GaAlAsSb (R3m); DFT (LDA); formation enthalpy -0.2 eV/atom
TiNb2MoN4 (P-6m2); DFT-PBE; DOS near E_F (about ±0.4 eV) 0.466 states/eV per atom
Ti2VMoN2 (Imm2); PET-OMAD-S (machine-learned potential); wavenumber of the lowest-lying optical phonon at the Brillouin zone centre (negative if imaginary) 150.9 1/cm
(10-10)-oriented hexagonal Laves phase TiFe2 surface, 11.9-Å-thick slab; DFT (LDA); DOS near E_F (about ±0.2 eV) 1.294 states/eV per atom; electron spin polarization in an energy window around E_F -16.15 %; maximum local spin moment 1.848 μ_B
TiSnS4, (110) slab, thickness: approx. 8 Å, indexing: ordered cell, substitution: Te for outermost S; DFT-PBEsol (remark: doubtful: the gap is so narrow that the bands may be crossed or inverted); theoretical band gap 0.1 eV
BaCaF4 (R-3m), (11-20) surface, 4.1 Å film; revPBE; VBM depth below vacuum 6.4 eV
(10-10)-oriented delta-FeSe surface, 6.6-Å-thick slab; CHGNet 0.3.0 (machine-learned potential); surface energy γ 0.4 J/m2
Ni6CuInAu4 (Pmm2); PET-OMat-S (machine-learned potential); formation enthalpy 0.1 eV/atom